Computed values

BaRa₂Sc₃Si₃H₃ in R3, No. 146 | LAK | mean electron mass 1.31 electron masses
Cs₂LiYI₆ in Fm3̄m, No. 225 | HSE06 hybrid DFT | mean electron mass 0.92 electron masses
Cs2GeCl2At2 in I4/mmm | SCAN | mean electron mass 0.29 electron masses
Ga₂AlP₃ in Cm, No. 8 | WC (remark: doubtful) | mean electron mass 0.27 electron masses